First-principles data

Calculations on B4NbZr in #51 (superlattice period 2 + 2) with PET-OMat-S (machine-learned potential) yield a K_0 of 246 GPa.